Sn6SiO8 [F-43m] by HSE06 with spin-orbit coupling where it matters, at 300 K -> electron density-of-states effective mass (HSE06) 1.21 m_0
CuTi$_{4}$V$_{7}$O$_{28}$ [No. 1] by r2SCAN (remark: the magnetic order is undecided) -> maximum local moment m$_{max}$ 1.00 μB, magnetization 0.07 T, energy by which FM order is favored over the best competing order 0.0 meV per magnetic atom
Zr$_{6}$RhTe$_{2}$(0001) [No. 189], slab: large by r2SCAN -> r²SCAN ΔE$_{ads}$(H) -0.96 eV
MgP$_{2}$O$_{6}$ [No. 15] by r2SCAN -> self-trapped hole (STH) level above E$_{v}$ 2.53 eV, E$_{ST}$ (hole) 0.968 eV
SrAl$_{2}$Te$_{4}$ [No. 97] by HSE06 -> calculated E$_{g}$^dir 2.32 eV
Fe$_{5}$(PO$_{4}$)$_{4}$ [No. 2] by HSE06 -> mean atomic volume 12.5 Å^3/atom
Y$_{3}$Pd$_{12}$Bi(112) [No. 123] by r2SCAN -> electron work function 3.95 eV
Ce$_{3}$Rh$_{4}$Si$_{4}$(114) [No. 71] by r2SCAN -> electron work function 3.74 eV
CdZn4O5 [Cmc21], (530) surface by r2SCAN -> E$_{surf}$ 1.10 J m-2
AlHf4N3 [P63/mmc], (10-11) surface by r²SCAN+rVV10 -> E$_{surf}$ 2.43 J m-2
Nb3Te2 [I4/mmm] by r²SCAN+rVV10 -> sliding barrier ΔE$_{slide}$ 3.90 meV/Å^2, energy barrier for interlayer sliding at the more resistant gap if two exist 3.90 meV/Å^2
Sm16Zn7GaSb32 [I-42m] by r²SCAN+rVV10 -> mean atomic volume 26.8 Å^3/atom
B$_{2}$AsP [No. 122] by HSE06 -> calculated electronic band gap 1.85 eV
CaTiO$_{3}$ [No. 148] by r²SCAN+U, scaled to measurement -> r²SCAN+U emission energy E$_{em}$ of Mn²⁺ 1.95 eV
D024 HfPt$_{3}$ by r2SCAN -> formation energy from the elements -1.15 eV atom⁻¹; vs measured: formation enthalpy = -513 kJ/mol (298 K)
ordered In$_{1.75}$Ga$_{0.25}$Se$_{5}$(010) [No. 8] by r²SCAN+rVV10 -> E$_{surf}$ 0.54 J m-2
CaPd$_{2}$P$_{2}$ [No. 139] by r²SCAN+rVV10 -> mean atomic volume 16.5 Å^3/atom
UFeZn$_{2}$(20$\bar{1}$) [No. 11] by r2SCAN -> E$_{surf}$ 1.55 J m-2
Y$_{8}$Sc$_{23}$TcO$_{48}$ [No. 3] by PBE0 -> formation energy from the elements -3.63 eV atom⁻¹
Fe$_{5}$Ge [No. 164] by r2SCAN -> formation energy from the elements -0.05 eV atom⁻¹
Zr$_{3}$AlC$_{4}$(211) [No. 221] by r2SCAN -> E$_{surf}$ 1.75 J m-2
Rb3ReN3 [P21/c] by r2SCAN -> total magnetic moment per atom 0.00 μ_B/atom
CdAsP [No. 24] by derived from HSE06, and from the study of doping limits (r²SCAN, against HSE06's band edges) -> energy difference between the n-type and p-type doping limits 1.53 eV
La5Sn2Bi2 [Cmce] by r2SCAN -> formation energy from the elements -1.07 eV atom⁻¹